Calculated properties

Si: the Si(001) surface with 1 F, 1 Si and 1 H added, structure 306ae6 by PBEsol => energy from the start -1.57 eV